Q: What does DFT (PBE) give for monoclinic Th$_{7}$B$_{2}$C$_{3}$ [Pm]?
A: The formation energy is -0.28 eV/atom.

Q: What does r2SCAN meta-GGA give for tetragonal U$_{2}$RuC$_{2}$ [I4/mmm]?
A: The formation energy is -0.33 eV/atom.